Calculations on Cs₂NaAcCl₆ (Fm3̄m) with HSE06 hybrid DFT yield a calculated lowest direct bandgap of 6.47 eV.

With r2SCAN meta-GGA, we obtain for BaClF (barium fluorochloride) (F4̄3m) an ε_elec from r2SCAN of 2.53.

Calculations on SBr₂ (sulfur dibromide) (Aea2) with r2SCAN+rVV10 yield a ρ_calc of 3.36 g cm⁻³, a formation energy with respect to competing phases of 140 meV atom⁻¹ and a cohesive energy (E_coh) of 1.92 eV/atom.

Calculations on Ba₃Fe₃O₇ (P4/mmm) with r2SCAN+U (remark: the magnetic order is undecided) yield a net magnetization of 0.00 μ_B/atom.